First-principles data

Task: estimate the DD-PBE0 on HSE06 geometries result for Mg on B's site next to Si on B's site in h-BN (P63/mmc) (at the measured lattice, charge +1, spin 1/2, about C1 symmetry, nucleus: B with 3 N at 1.43 to 1.44 Å, 1.43 Å from the atom with the most spin).
Answer: isotropic ¹¹B hyperfine coupling constant -20.0 MHz, ¹¹B anisotropic hyperfine constant b (A∥ = a + 2b) 4.68 MHz, nuclear quadrupole coupling constant of ¹¹B 3.75 MHz and Voronoi atomic spin population ρ 0.001 electrons